DFT results

Formula	Symmetry	Theory	Calculated VBM–CBM gap [eV]
GaSc2Al3N6	P3m1, No. 156	revPBE0	2.4
Ir3PtAl4	Pmmm, No. 47	hybrid DFT (HSE06)	0.0